[SCAN] In3N2As [Imm2] (remark: doubtful: it includes the strain energy of another functional's geometry): E_f = -0.04 eV per atom
[DFT-PBEsol] C6 Si1 Ta5 [P31m, No. 157]: E_f = -0.24 eV per atom
[SCAN] ZrSe2 [P42/nmc] (remark: doubtful: it includes the strain energy of another functional's geometry): E_f = -1.26 eV per atom
[DFT (LDA)] Li4 Nb1 O6 Y1 [C2, No. 5] (remark: doubtful: it includes the strain energy of another functional's geometry): E_f = -2.90 eV per atom
[DFT-PBE] Ba1 Ca1 O4 V1 [I4mm, No. 107] (remark: doubtful: it includes the strain energy of another functional's geometry): E_f = -2.62 eV per atom
[PET-OMAD-S (machine-learned potential)] Ge1 Si5 W3 [Cm, No. 8]: E_f = -0.36 eV per atom
[DFT-PBEsol] Co1 Ni1 Ru2 [P-6m2, No. 187]: E_f = 0.14 eV per atom
[DFT (LDA)] Sc1 Ti6 V1 [P-6m2, No. 187]: E_f = 0.10 eV per atom
[DFT-PBEsol] As5 Ga3 In2 [R3m, No. 160]: E_f = -0.24 eV per atom
[TPSS] cubic calcium titanate, optimized from Pm-3m input geometry (remark: doubtful: it includes the strain energy of another functional's geometry): E_f = -3.16 eV per atom [observed: CaTiO3 (orthorhombic perovskite, Pnma): formation enthalpy -1660.6 kJ/mol (298 K)]
[DFT-PBEsol] Cs1 F2 K1 [P4/mmm, No. 123]: E_f = -2.63 eV per atom
[PBE+U] Cr1 Fe3 O8 Zn2 [R-3m, No. 166]: E_f = -1.88 eV per atom
[WC] Mo7 N8 Nb1 [P3m1, No. 156] (remark: doubtful: it includes the strain energy of another functional's geometry): E_f = -0.69 eV per atom
[MACE-MPA-0 (machine-learned potential)] Co3 Cr1 Cu3 Fe1 [P-4m2, No. 115]: E_f = 0.17 eV per atom
[DFT-PBE] N2 Sc1 Y1 [P-3m1, No. 164] (remark: doubtful: it includes the strain energy of another functional's geometry): E_f = -1.79 eV per atom
[DFT-PBEsol] S3 Se3 Ti1 W2 [P3m1, No. 156] (remark: doubtful: it includes the strain energy of another functional's geometry): E_f = -0.74 eV per atom